Relaxed structures from a DFT study of vanadium (V, which isn't a vacancy) on Sb's site in BiSbTe3 (P2/m)

They can include metastable forms and reference structures, such as a clean host or a free molecule. Learned potentials proposed many of the starting structures, and made any amorphous part.

A periodic cell (Bi10Sb9Te30V, charge +2), relaxed in HSE06:
50
Lattice="-7.5259 8.6777 0.0044 5.0161 4.3389 10.3884 2.5098 8.6777 -10.3928" pbc="T T T"
Sb 1.281 10.863 -8.418
Bi -2.527 12.999 -8.427
Te 0.118 13.051 -6.752
Te 0.099 8.718 -6.718
Te 3.699 10.848 -6.666
Te -3.858 15.189 -6.683
Te -1.191 6.497 -3.754
Te -1.192 15.195 -3.705
Te -5.105 13.048 -3.626
Te 2.279 8.952 -3.413
Te -0.902 10.86 -3.433
Te 2.315 12.745 -3.414
Sb 1.175 6.506 -1.985
Bi -2.527 8.622 -2.017
Sb -6.274 10.823 -2.026
Bi 5.057 12.98 -2.04
Bi -2.502 13.074 -1.96
Sb 1.248 15.128 -2
Bi -2.5 17.378 -2.017
V 1.197 10.819 -1.877
Te 0.136 8.905 -0.222
Te 3.488 10.85 -0.217
Te 0.169 12.788 -0.194
Te 0.019 4.362 -0.055
Te -3.75 6.528 -0.045
Te -3.754 10.831 -0.009
Te -3.769 15.174 -0.02
Te 3.765 15.194 -0.007
Te 0.019 17.35 -0.044
Te 0.003 21.671 -0.005
Bi 2.491 4.344 1.997
Sb -1.231 6.493 2.037
Bi -5.023 8.712 2.001
Bi 2.492 8.715 2.012
Sb -1.232 10.853 1.964
Sb 6.336 10.903 2.025
Bi 2.501 13.013 2.032
Sb -1.267 15.203 1.988
Te 5.117 8.607 3.632
Te -2.395 8.689 3.635
Te -2.391 12.979 3.625
Te 1.224 6.522 3.709
Te 1.206 10.834 3.735
Te 1.192 15.192 3.677
Te 3.814 6.477 6.631
Te -0.103 8.644 6.711
Te -3.705 10.84 6.657
Te -0.064 13.027 6.699
Bi 2.503 8.631 8.337
Sb -1.255 10.807 8.379

A periodic cell (Bi10Sb9Te30V, charge +2, net moment 2 μB), relaxed in HSE06:
50
Lattice="-7.5259 8.6777 0.0044 5.0161 4.3389 10.3884 2.5098 8.6777 -10.3928" pbc="T T T"
Te 2.51 8.667 -10.362
Sb 1.284 10.853 -8.4
Bi -2.533 13.028 -8.441
Te 0.078 8.702 -6.693
Te 0.115 13.035 -6.749
Te 3.713 10.846 -6.634
Te -3.835 15.187 -6.638
Te -1.155 6.522 -3.756
Te -1.182 15.189 -3.756
Te -5.104 13.003 -3.703
Te -1.007 10.844 -3.578
Te 2.309 8.853 -3.51
Te 2.345 12.862 -3.49
Bi -2.459 8.703 -2.076
Sb -6.27 10.805 -2.078
Bi -2.458 12.979 -2.081
Bi 5.009 12.972 -2.057
Bi -2.547 17.341 -2.065
Sb 1.254 6.505 -2.014
Sb 1.264 15.128 -2.009
V 1.24 10.84 -1.803
Te 0.094 8.834 -0.178
Te 0.109 12.857 -0.163
Te 3.594 10.87 -0.136
Te 0.01 4.342 -0.014
Te -3.777 6.499 -0.02
Te 3.753 6.511 -0.002
Te -3.747 10.832 -0.007
Te 3.778 15.193 -0.005
Te 0.004 17.369 0.015
Bi 2.485 4.356 2.011
Sb -1.244 6.484 2.04
Bi -5.04 8.707 2.015
Bi 2.503 8.682 1.984
Sb -1.25 10.859 2
Sb 6.346 10.895 2.047
Bi 2.491 13.006 2.034
Sb -1.267 15.236 2.049
Te 1.215 6.521 3.72
Te 5.091 8.634 3.691
Te -2.403 8.682 3.663
Te 1.198 10.828 3.732
Te -2.413 12.986 3.675
Te 1.154 15.174 3.708
Te 3.815 6.498 6.624
Te -3.73 10.842 6.624
Te -0.08 8.689 6.714
Te -0.078 13.009 6.674
Bi 2.534 8.67 8.35
Sb -1.254 10.808 8.382

A periodic cell (Bi10Sb9Te30V, charge -2), relaxed in HSE06 with forces of up to 0.12 eV/Å left:
50
Lattice="-7.5259 8.6777 0.0044 5.0161 4.3389 10.3884 2.5098 8.6777 -10.3928" pbc="T T T"
Sb 1.326 10.971 -8.484
Bi -2.563 13.02 -8.476
Te 0.105 13.024 -6.816
Te 0.037 8.606 -6.721
Te 3.681 10.87 -6.7
Te -3.896 15.202 -6.683
Te -1.204 6.477 -3.716
Te -1.235 15.169 -3.707
Te -5.137 13.053 -3.623
Te -0.971 10.864 -3.486
Te 2.316 9.036 -3.393
Te 2.319 12.808 -3.443
Sb 1.22 6.448 -2.033
Bi -2.473 8.7 -2.032
Sb -6.305 10.776 -1.964
Bi -2.485 12.99 -1.99
Bi 5.01 12.978 -2.042
Sb 1.221 15.102 -2.031
Bi -2.597 17.368 -1.996
V 1.255 10.902 -1.737
Te 0.11 8.881 -0.128
Te 3.583 10.865 -0.082
Te 0.059 12.833 -0.085
Te -0.002 4.339 -0.038
Te -3.787 6.516 -0.01
Te 3.75 6.521 0.006
Te -3.797 10.828 0
Te 7.505 12.994 0.003
Te 3.73 15.162 0.01
Te -0.001 17.348 -0.006
Sb -1.204 10.868 1.944
Bi 2.534 4.356 2.007
Sb -1.258 6.551 2.039
Bi -5.042 8.686 2.013
Bi 2.489 8.677 1.971
Sb 6.283 10.942 2.024
Bi 2.542 13.019 2.045
Sb -1.249 15.258 2.013
Te 5.082 8.587 3.631
Te -2.43 12.976 3.628
Te 1.172 6.495 3.698
Te -2.471 8.592 3.669
Te 1.147 10.818 3.696
Te 1.202 15.209 3.696
Te 3.781 6.487 6.674
Te -3.706 10.841 6.673
Te -0.068 13.056 6.741
Te -0.126 8.66 6.758
Bi 2.492 8.647 8.398
Sb -1.303 10.795 8.438

A periodic cell (Bi10Sb9Te30V, charge -2, net moment 2 μB), relaxed in HSE06:
50
Lattice="-7.5259 8.6777 0.0044 5.0161 4.3389 10.3884 2.5098 8.6777 -10.3928" pbc="T T T"
Sb 1.3 10.917 -8.459
Bi -2.573 13.047 -8.452
Te 0.089 13.025 -6.782
Te 0.069 8.688 -6.723
Te 3.69 10.842 -6.681
Te -3.876 15.196 -6.67
Te -1.2 6.51 -3.728
Te -1.21 15.179 -3.701
Te -1.077 10.854 -3.557
Te -5.087 13.066 -3.641
Te 2.34 8.79 -3.514
Te 2.336 12.903 -3.499
Sb 1.267 6.522 -2.036
Bi -2.489 8.703 -2.041
Sb -6.3 10.795 -1.988
Bi -2.479 12.972 -2.011
Bi 4.964 12.984 -2.04
Sb 1.23 15.115 -1.998
Bi -2.583 17.334 -2.02
V 1.228 10.845 -1.786
Te 0.037 8.8 -0.054
Te 3.642 10.852 -0.058
Te -0.018 4.312 0.016
Te -3.782 6.507 -0.001
Te 3.742 6.515 0.013
Te -3.786 10.836 -0.005
Te 0.046 12.887 -0.05
Te 7.519 13.01 0
Te 3.747 15.19 0
Te -0.024 17.37 0.02
Sb -1.214 10.86 1.922
Bi 2.524 4.362 2.016
Sb -1.261 6.511 2.02
Bi -5.032 8.695 2.01
Bi 2.491 8.675 1.981
Sb 6.298 10.932 2.011
Bi 2.507 13.027 2.026
Sb -1.246 15.245 2.04
Te -2.442 8.625 3.65
Te 5.089 8.638 3.649
Te -2.434 12.992 3.64
Te 1.19 6.503 3.716
Te 1.169 10.851 3.701
Te 1.183 15.207 3.703
Te 3.788 6.486 6.676
Te -3.743 10.834 6.686
Te -0.096 13.046 6.747
Te -0.109 8.667 6.77
Bi 2.529 8.662 8.388
Sb -1.309 10.789 8.445

A periodic cell (Bi10Sb9Te30V, charge -2, net moment 4 μB), relaxed in HSE06:
50
Lattice="-7.5259 8.6777 0.0044 5.0161 4.3389 10.3884 2.5098 8.6777 -10.3928" pbc="T T T"
Sb 1.291 10.871 -8.471
Bi -2.541 13.03 -8.452
Te 0.103 13.016 -6.795
Te 0.102 8.674 -6.739
Te 3.699 10.845 -6.693
Te -3.854 15.187 -6.691
Te -1.168 6.523 -3.732
Te -1.192 15.166 -3.717
Te -1.045 10.856 -3.563
Te -5.082 13.055 -3.647
Te 2.343 8.79 -3.521
Te 2.331 12.898 -3.507
Bi 4.979 12.978 -2.055
Sb 1.289 6.545 -2.011
Bi -2.467 8.709 -2.043
Sb -6.274 10.827 -1.998
Bi -2.468 12.979 -2.02
Sb 1.259 15.113 -1.998
Bi -2.557 17.328 -2.035
V 1.249 10.841 -1.793
Te 0.052 8.79 -0.061
Te 3.663 10.848 -0.062
Te 0.063 12.901 -0.06
Te -0.001 4.319 -0.004
Te -3.768 6.504 -0.014
Te 3.759 6.516 0.011
Te -3.77 10.839 -0.006
Te 3.764 15.185 -0.014
Te -0.002 17.368 0
Sb -1.219 10.857 1.937
Bi 2.511 4.36 2.003
Sb -1.26 6.498 1.988
Bi -5.027 8.694 1.995
Bi 2.504 8.678 1.981
Sb 6.318 10.887 1.976
Bi 2.526 13.014 2.003
Sb -1.227 15.224 2.01
Te -2.424 8.633 3.636
Te 5.127 8.653 3.635
Te -2.412 13.011 3.631
Te 1.191 6.501 3.697
Te 1.193 10.852 3.696
Te 1.207 15.198 3.683
Te 3.811 6.491 6.656
Te -0.098 8.668 6.739
Te -3.721 10.825 6.664
Te -0.081 13.044 6.73
Bi 2.534 8.668 8.355
Sb -1.267 10.807 8.418
Te -2.501 13.013 10.377

A periodic cell (Bi10Sb9Te30V, charge +1, net moment 1 μB), relaxed in DD-RSH-CAM:
50
Lattice="-7.5259 8.6777 0.0044 5.0161 4.3389 10.3884 2.5098 8.6777 -10.3928" pbc="T T T"
Sb 1.293 10.86 -8.424
Bi -2.527 13.025 -8.435
Te 0.089 8.682 -6.692
Te 0.117 13.031 -6.745
Te 3.72 10.844 -6.636
Te -3.825 15.188 -6.63
Te -1.172 6.503 -3.79
Te -1.19 15.184 -3.776
Te -5.095 13.013 -3.722
Te -1.002 10.841 -3.595
Te 2.313 8.836 -3.541
Te 2.337 12.847 -3.519
Bi -2.471 8.68 -2.09
Sb -6.268 10.816 -2.055
Bi -2.461 12.985 -2.081
Bi 5.006 12.973 -2.073
Bi -2.541 17.337 -2.064
Sb 1.253 6.517 -2.029
Sb 1.26 15.126 -2.015
V 1.254 10.833 -1.804
Te 0.088 8.811 -0.154
Te 3.62 10.854 -0.117
Te 0.11 12.866 -0.144
Te 0.007 4.329 -0.022
Te -3.756 6.502 -0.028
Te -3.752 10.827 -0.023
Te -3.767 15.179 -0.009
Te 3.772 15.184 -0.014
Te 0.004 17.346 -0.017
Te 0.005 21.68 0
Bi 2.501 4.346 2.011
Sb -1.236 6.482 2.019
Bi -5.023 8.7 2.009
Bi 2.507 8.672 1.994
Sb -1.227 10.846 1.985
Sb 6.343 10.887 2.037
Bi 2.502 13.007 2.029
Sb -1.252 15.22 2.03
Te 1.221 6.502 3.738
Te 5.11 8.63 3.688
Te -2.399 8.663 3.671
Te 1.212 10.825 3.746
Te -2.404 12.985 3.678
Te 1.188 15.183 3.719
Te 3.806 6.486 6.597
Te -3.726 10.83 6.611
Te -0.085 8.673 6.681
Te -0.085 13.016 6.656
Bi 2.527 8.653 8.323
Sb -1.257 10.809 8.373

A periodic cell (Bi10Sb9Te30V, charge -1, net moment 3 μB), relaxed in DD-RSH-CAM:
50
Lattice="-7.5259 8.6777 0.0044 5.0161 4.3389 10.3884 2.5098 8.6777 -10.3928" pbc="T T T"
Sb 1.285 10.879 -8.444
Bi -2.544 13.038 -8.419
Te 0.095 8.676 -6.704
Te 0.108 13.024 -6.747
Te 3.716 10.858 -6.641
Te -3.83 15.199 -6.64
Te -1.183 6.521 -3.77
Te -1.198 15.164 -3.764
Te -5.096 13.03 -3.686
Te 2.36 8.761 -3.579
Te -1.089 10.839 -3.628
Te 2.362 12.922 -3.558
Bi -2.474 8.697 -2.064
Bi -2.458 12.969 -2.051
Bi 4.988 12.989 -2.061
Bi -2.55 17.33 -2.051
Sb 1.281 6.554 -2.025
Sb -6.278 10.842 -2.017
Sb 1.257 15.113 -2.022
V 1.245 10.836 -1.82
Te 0.04 8.761 -0.06
Te 3.694 10.85 -0.06
Te 0.061 12.915 -0.063
Te -0.008 4.321 0
Te -3.768 6.504 -0.006
Te 3.754 6.511 0.005
Te -7.52 8.67 0.005
Te -3.765 10.839 -0.011
Te 3.769 15.187 -0.013
Te -0.005 17.363 0.004
Sb -1.208 10.85 1.946
Bi 2.505 4.357 2.02
Sb -1.244 6.503 1.996
Bi -5.026 8.696 2.017
Bi 2.508 8.679 1.999
Sb 6.312 10.877 1.986
Bi 2.513 13.02 2.021
Sb -1.228 15.214 2.018
Te 1.205 6.509 3.74
Te -2.402 8.652 3.668
Te 5.122 8.654 3.672
Te 1.203 10.848 3.737
Te -2.403 13.008 3.669
Te 1.196 15.191 3.731
Te 3.803 6.499 6.619
Te -3.736 10.827 6.633
Te -0.096 8.673 6.704
Te -0.101 13.027 6.697
Bi 2.532 8.67 8.343
Sb -1.275 10.817 8.403

A periodic cell (Bi10Sb9Te30V, charge +2), relaxed in DD-RSH-CAM:
50
Lattice="-7.5259 8.6777 0.0044 5.0161 4.3389 10.3884 2.5098 8.6777 -10.3928" pbc="T T T"
Te 2.511 8.674 -10.372
Sb 1.287 10.84 -8.383
Bi -2.523 13.025 -8.408
Te 0.081 8.692 -6.665
Te 0.12 13.038 -6.723
Te 3.719 10.848 -6.604
Te -3.845 15.179 -6.607
Te -1.165 6.515 -3.785
Te -1.191 15.193 -3.778
Te -5.103 13.004 -3.72
Te -1.004 10.849 -3.592
Te 2.316 8.882 -3.498
Te 2.347 12.835 -3.489
Bi -2.474 8.697 -2.092
Sb -6.275 10.805 -2.074
Bi -2.457 12.984 -2.088
Bi 5.02 12.977 -2.075
Bi -2.523 17.353 -2.057
Sb 1.24 6.498 -2.025
Sb 1.26 15.122 -2.016
V 1.234 10.821 -1.821
Te 0.085 8.837 -0.196
Te 0.117 12.844 -0.164
Te 3.594 10.88 -0.146
Te 0.013 4.346 -0.022
Te -3.77 6.503 -0.018
Te 3.756 6.509 -0.004
Te -3.755 10.828 -0.005
Te 3.782 15.195 -0.004
Te 0.016 17.367 -0.001
Bi 2.481 4.359 2.028
Sb -1.243 6.486 2.042
Bi -5.043 8.705 2.036
Bi 2.498 8.693 1.976
Sb -1.252 10.862 2.009
Bi 2.489 13.009 2.043
Sb -1.27 15.236 2.039
Sb 6.333 10.885 2.064
Te 1.224 6.528 3.74
Te 5.082 8.639 3.698
Te -2.407 8.673 3.685
Te -2.415 12.991 3.693
Te 1.159 15.174 3.73
Te 1.205 10.831 3.754
Te 3.811 6.507 6.595
Te -3.722 10.844 6.597
Te -0.084 13.02 6.641
Te -0.075 8.681 6.695
Bi 2.531 8.667 8.339
Sb -1.251 10.812 8.36

A periodic cell (Bi10Sb9Te30V, charge +2, net moment 2 μB), relaxed in DD-RSH-CAM:
50
Lattice="-7.5259 8.6777 0.0044 5.0161 4.3389 10.3884 2.5098 8.6777 -10.3928" pbc="T T T"
Te 2.51 8.677 -10.37
Sb 1.281 10.849 -8.395
Bi -2.52 13.029 -8.411
Te 0.078 8.695 -6.665
Te 0.121 13.034 -6.72
Te 3.706 10.848 -6.603
Te -3.84 15.183 -6.604
Te -1.161 6.514 -3.788
Te -1.18 15.194 -3.781
Te -5.103 13.008 -3.74
Te -1.007 10.844 -3.621
Te 2.311 8.846 -3.55
Te 2.341 12.873 -3.535
Bi -2.466 8.692 -2.089
Sb -6.273 10.805 -2.077
Bi -2.462 12.991 -2.089
Bi 5.006 12.976 -2.07
Bi -2.537 17.344 -2.066
Sb 1.249 6.504 -2.023
Sb 1.265 15.128 -2.009
V 1.254 10.839 -1.812
Te 0.087 8.82 -0.175
Te 0.105 12.873 -0.152
Te 3.613 10.87 -0.115
Te 0.009 4.35 -0.015
Te -3.765 6.505 -0.018
Te 3.752 6.512 -0.001
Te -3.754 10.831 -0.008
Te 3.774 15.193 -0.004
Te 0.006 17.36 0.01
Bi 2.486 4.357 2.031
Sb -1.245 6.481 2.046
Bi -5.038 8.71 2.041
Bi 2.496 8.682 1.99
Sb -1.248 10.857 2.014
Bi 2.49 13.005 2.05
Sb -1.266 15.238 2.05
Sb 6.344 10.886 2.067
Te 1.215 6.52 3.743
Te 5.087 8.635 3.708
Te -2.405 8.673 3.695
Te -2.416 12.993 3.702
Te 1.165 15.177 3.734
Te 1.204 10.827 3.757
Te 3.81 6.502 6.589
Te -3.725 10.845 6.594
Te -0.089 13.01 6.637
Te -0.079 8.68 6.681
Bi 2.528 8.666 8.337
Sb -1.252 10.804 8.364

A periodic cell (Bi10Sb9Te30V, charge -2), relaxed in DD-RSH-CAM:
50
Lattice="-7.5259 8.6777 0.0044 5.0161 4.3389 10.3884 2.5098 8.6777 -10.3928" pbc="T T T"
Sb 1.314 10.938 -8.468
Bi -2.555 13.027 -8.455
Te 0.098 13.016 -6.791
Te 0.06 8.632 -6.712
Te 3.677 10.854 -6.668
Te -3.887 15.195 -6.654
Te -1.199 6.488 -3.749
Te -1.231 15.18 -3.733
Te -5.127 13.074 -3.646
Te -0.985 10.872 -3.53
Te 2.311 12.812 -3.467
Te 2.305 9.001 -3.429
Bi -2.481 8.703 -2.05
Sb 1.225 6.474 -2.024
Sb -6.305 10.779 -1.972
Bi -2.502 12.992 -2.006
Bi 5.008 12.977 -2.046
Sb 1.212 15.102 -2.014
Bi -2.591 17.364 -2.011
V 1.247 10.897 -1.742
Te 0.1 8.873 -0.128
Te 3.605 10.867 -0.068
Te 0.069 12.848 -0.086
Te 0.001 4.348 -0.037
Te -3.778 6.522 -0.011
Te 3.75 6.519 0.01
Te -3.792 10.83 0
Te 7.512 12.996 -0.005
Te 3.734 15.167 0.003
Te -0.007 17.341 -0.01
Bi 2.523 4.346 2.015
Sb -1.256 6.536 2.029
Bi -5.036 8.685 2.022
Bi 2.492 8.676 1.996
Sb -1.221 10.866 1.968
Sb 6.291 10.935 2.027
Sb -1.254 15.252 2.022
Bi 2.528 13.02 2.052
Te 1.175 6.488 3.729
Te -2.465 8.594 3.683
Te 5.08 8.584 3.657
Te 1.157 10.826 3.731
Te -2.433 12.954 3.653
Te 1.2 15.214 3.719
Te 3.783 6.486 6.644
Te -3.702 10.839 6.647
Te -0.122 8.672 6.733
Te -0.077 13.069 6.72
Bi 2.49 8.653 8.378
Sb -1.301 10.789 8.425

A periodic cell (Bi10Sb9Te30V, charge -2, net moment 2 μB), relaxed in DD-RSH-CAM:
50
Lattice="-7.5259 8.6777 0.0044 5.0161 4.3389 10.3884 2.5098 8.6777 -10.3928" pbc="T T T"
Sb 1.29 10.891 -8.45
Bi -2.559 13.045 -8.423
Te 0.086 13.015 -6.756
Te 0.079 8.688 -6.705
Te 3.693 10.839 -6.649
Te -3.857 15.191 -6.637
Te -1.199 6.517 -3.757
Te -5.095 13.06 -3.665
Te -1.212 15.183 -3.733
Te 2.346 8.783 -3.551
Te -1.097 10.856 -3.602
Te 2.339 12.922 -3.534
Bi -2.49 8.703 -2.054
Bi 4.965 12.984 -2.05
Sb 1.266 6.538 -2.03
Sb -6.303 10.805 -1.994
Bi -2.495 12.976 -2.033
Sb 1.223 15.109 -1.992
Bi -2.574 17.333 -2.031
V 1.225 10.848 -1.796
Te -0.014 4.325 0.011
Te -3.779 6.508 -0.003
Te 3.743 6.515 0.017
Te 0.028 8.776 -0.045
Te -3.781 10.838 -0.002
Te 3.664 10.852 -0.042
Te 0.041 12.914 -0.041
Te 7.519 13.013 0.001
Te 3.75 15.188 -0.006
Te -0.025 17.364 0.019
Bi 2.509 4.354 2.026
Sb -1.258 6.502 2.011
Bi -5.032 8.691 2.023
Bi 2.491 8.677 2.006
Sb -1.227 10.859 1.956
Sb 6.304 10.918 2.01
Bi 2.497 13.027 2.03
Sb -1.245 15.242 2.041
Te 1.192 6.5 3.745
Te -2.436 8.629 3.67
Te 5.093 8.65 3.675
Te 1.179 10.854 3.738
Te -2.432 12.986 3.667
Te 1.187 15.206 3.73
Te 3.787 6.487 6.644
Te -0.108 8.679 6.739
Te -3.747 10.828 6.654
Te -0.105 13.047 6.725
Bi 2.521 8.667 8.365
Sb -1.303 10.79 8.427

A periodic cell (Bi10Sb9Te30V, charge -2, net moment 4 μB), relaxed in DD-RSH-CAM:
50
Lattice="-7.5259 8.6777 0.0044 5.0161 4.3389 10.3884 2.5098 8.6777 -10.3928" pbc="T T T"
Sb 1.287 10.866 -8.46
Bi -2.536 13.028 -8.43
Te 0.102 13.006 -6.77
Te 0.111 8.675 -6.717
Te 3.703 10.844 -6.664
Te -3.842 15.184 -6.66
Te -1.174 6.524 -3.759
Te -5.087 13.053 -3.669
Te -1.196 15.17 -3.745
Te 2.35 8.774 -3.56
Te -1.071 10.857 -3.603
Te 2.338 12.918 -3.543
Bi -2.472 8.709 -2.059
Bi 4.98 12.982 -2.072
Bi -2.555 17.33 -2.051
Sb 1.288 6.548 -2.02
Sb -6.275 10.832 -2.004
Bi -2.474 12.982 -2.036
Sb 1.258 15.117 -2.005
V 1.246 10.841 -1.805
Te 0.002 4.326 -0.007
Te -3.765 6.507 -0.015
Te 3.761 6.515 0.008
Te 0.042 8.769 -0.049
Te -3.769 10.839 -0.007
Te 3.684 10.847 -0.049
Te 0.055 12.921 -0.047
Te 3.763 15.182 -0.017
Te -0.005 17.363 -0.004
Sb -1.221 10.853 1.949
Bi 2.512 4.356 2.019
Sb -1.258 6.495 1.993
Bi -5.026 8.691 2.014
Bi 2.509 8.678 2.004
Sb 6.319 10.883 1.983
Bi 2.525 13.016 2.02
Sb -1.227 15.22 2.014
Te 1.198 6.499 3.725
Te -2.422 8.633 3.658
Te 5.128 8.658 3.661
Te 1.199 10.851 3.726
Te -2.409 13.006 3.654
Te 1.209 15.197 3.711
Te 3.809 6.492 6.626
Te -3.724 10.827 6.635
Te -0.101 8.674 6.715
Te -0.087 13.045 6.709
Bi 2.529 8.668 8.337
Sb -1.268 10.813 8.409
Te -2.501 13.012 10.376

A periodic cell (Bi10Sb9Te30V, net moment 2 μB), relaxed in DD-RSH-CAM:
50
Lattice="-7.5259 8.6777 0.0044 5.0161 4.3389 10.3884 2.5098 8.6777 -10.3928" pbc="T T T"
Te -5.007 17.353 -10.371
Sb 1.284 10.876 -8.417
Bi -2.541 13.034 -8.408
Te 0.086 8.678 -6.68
Te 0.106 13.021 -6.738
Te 3.72 10.852 -6.63
Te -3.822 15.189 -6.628
Te -1.18 6.525 -3.779
Te -1.185 15.174 -3.771
Te -1.097 10.848 -3.651
Te -5.101 13.023 -3.701
Te 2.36 8.758 -3.591
Te 2.373 12.936 -3.568
Bi -2.471 8.702 -2.08
Bi -2.463 12.973 -2.079
Bi 4.991 12.987 -2.068
Bi -2.547 17.333 -2.059
Sb 1.272 6.546 -2.035
Sb -6.273 10.831 -2.038
Sb 1.262 15.116 -2.025
V 1.244 10.839 -1.845
Te 0.048 8.762 -0.08
Te 3.686 10.855 -0.071
Te 0.071 12.919 -0.083
Te -0.009 4.312 0.007
Te -3.77 6.501 -0.004
Te 3.744 6.51 0.005
Te -3.759 10.839 -0.007
Te 3.771 15.19 -0.001
Te 0.005 17.364 0.018
Bi 2.505 4.355 2.033
Sb -1.245 6.501 2.026
Bi -5.038 8.698 2.031
Bi 2.507 8.676 1.993
Sb -1.22 10.849 1.962
Sb 6.32 10.887 2.035
Bi 2.508 13.013 2.036
Sb -1.241 15.221 2.028
Te 1.218 6.517 3.733
Te 5.109 8.648 3.683
Te -2.406 8.662 3.674
Te 1.204 10.837 3.733
Te -2.406 12.999 3.673
Te 1.177 15.178 3.721
Te 3.814 6.507 6.614
Te -3.738 10.832 6.622
Te -0.091 8.688 6.704
Te -0.097 13.019 6.687
Bi 2.528 8.666 8.336
Sb -1.271 10.815 8.392

A periodic cell (Bi10Sb9Te30V, charge -1, atomic moments summing to 2.5 μB), relaxed in r2SCAN+rVV10:
50
Lattice="-7.5259 8.6777 0.0044 5.0161 4.3389 10.3884 2.5098 8.6777 -10.3928" pbc="T T T"
Te -5.013 17.351 -10.385
Sb 1.286 10.877 -8.434
Bi -2.541 13.037 -8.409
Te 0.1 13.029 -6.752
Te 0.081 8.679 -6.697
Te 3.722 10.859 -6.632
Te -3.836 15.199 -6.648
Te -1.187 6.521 -3.78
Te -1.202 15.171 -3.775
Te -5.09 13.03 -3.689
Te -1.039 10.838 -3.598
Te 2.329 8.813 -3.547
Te 2.34 12.868 -3.52
Bi -2.476 8.696 -2.069
Bi -2.459 12.974 -2.052
Bi 4.991 12.991 -2.064
Bi -2.546 17.33 -2.054
Sb 1.281 6.551 -2.028
Sb -6.282 10.843 -2.014
Sb 1.259 15.117 -2.028
V 1.243 10.834 -1.832
Te 0.065 8.795 -0.091
Te 3.648 10.85 -0.086
Te 0.087 12.877 -0.095
Te -0.007 4.322 0.008
Te -3.769 6.507 -0.003
Te 3.754 6.508 0.005
Te -3.765 10.839 -0.006
Te 3.767 15.187 -0.01
Te -0.003 17.362 0.011
Sb -1.204 10.849 1.946
Bi 2.506 4.356 2.028
Sb -1.237 6.511 1.991
Bi -5.028 8.698 2.026
Bi 2.508 8.674 2.003
Sb 6.295 10.882 1.979
Bi 2.513 13.019 2.023
Sb -1.218 15.199 2.013
Te 1.21 6.508 3.744
Te 5.123 8.649 3.664
Te -2.407 8.654 3.665
Te 1.212 10.848 3.738
Te -2.41 13.006 3.67
Te 1.21 15.188 3.733
Te 3.799 6.5 6.612
Te -3.74 10.827 6.623
Te -0.091 8.675 6.705
Te -0.097 13.027 6.699
Bi 2.537 8.674 8.344
Sb -1.28 10.818 8.404
